Y3Ni4Si4 [Immm]
functional: DFT-PBE
magnetic moment: 0.0 μB per atom

BaLaFeTaO<sub>6</sub> [I-4]
functional: r2SCAN-L
magnetic moment: 0.4 μB per atom

Co<sub>6</sub>VSi<sub>4</sub> [P-6m2]
functional: DFT-r2SCAN
remark: doubtful
magnetic moment: 0.3 μB per atom

Hf<sub>4</sub>CrC<sub>2</sub>N<sub>3</sub> [I4mm], lattice fixed to that of Ti<sub>4</sub>CrC<sub>2</sub>N<sub>3</sub>
functional: DFT-PBEsol
magnetic moment: 0.1 μB per atom